Simulation summary

InBi2 (space group P6/mmm) (-0.8% uniaxial strain along [1-100]) was studied in optB88-vdW (remark: doubtful), where its Fermi velocity averaged over the Fermi surface equals 10.02 10⁵ m/s. Within DFT (PBEsol), hcp elemental ruthenium (remark: doubtful) is found to have a Fermi velocity averaged over the Fermi surface of 6.596 10⁵ m/s. Within N12, Ta3Al (space group P4/mmm) (remark: doubtful) is found to have a Fermi velocity averaged over the Fermi surface of 3.504 10⁵ m/s. AuBi (space group P6_3/mmc) was studied in WC+SOC (remark: doubtful), where its Fermi velocity averaged over the Fermi surface equals 7.597 10⁵ m/s. CeLi2In (space group P4/mmm) was studied in r2SCAN meta-GGA, where its Fermi velocity averaged over the Fermi surface equals 2.491 10⁵ m/s. Ti2ZnGa (space group P4/mmm) (biaxially strained by +3.6% in the (001) plane, cell otherwise fixed) was studied in DFT (PBEsol) (remark: doubtful), where its Fermi velocity averaged over the Fermi surface equals 2.331 10⁵ m/s. RuPtRhAl (space group F-43m) was studied in DFT (PBEsol), where its Fermi velocity averaged over the Fermi surface equals 2.089 10⁵ m/s. Within DFT (PBEsol), LiNbPt2 (space group P4/mmm) (remark: doubtful) is found to have a Fermi velocity averaged over the Fermi surface of 5.751 10⁵ m/s. Within DFT-LDA, Pd3Mg (space group I4/mmm) is found to have a Fermi velocity averaged over the Fermi surface of 2.737 10⁵ m/s. Within HISS, NbAg2 (space group Immm) (remark: doubtful) is found to have a Fermi velocity averaged over the Fermi surface of 5.511 10⁵ m/s. Within BEEF-vdW, CdGa3 (space group Cmmm) (+1% uniaxial strain along [010]) (remark: doubtful) is found to have a Fermi velocity averaged over the Fermi surface of 11.03 10⁵ m/s and an E_strain of 0.241 meV/atom. Within HSE06 hybrid DFT, HfAuCuIn (space group F-43m) (remark: doubtful) is found to have a Fermi velocity averaged over the Fermi surface of 8.602 10⁵ m/s. Within r2SCAN meta-GGA, yttrium(III) phosphide (YP) (space group Pm-3m) (remark: doubtful) is found to have a Fermi velocity averaged over the Fermi surface of 4.418 10⁵ m/s. NbWMo2 (space group Fm-3m) (on the lattice of NbWCr2) was studied in DFT (PBEsol) (remark: doubtful), where its Fermi velocity averaged over the Fermi surface equals 7.410 10⁵ m/s. BaSrRhSi (space group R3m) was studied in DFT (PBEsol) (remark: doubtful), where its Fermi velocity averaged over the Fermi surface equals 2.419 10⁵ m/s. AuCu3-type YSn3 was studied in AM05, where its Fermi velocity averaged over the Fermi surface equals 7.428 10⁵ m/s.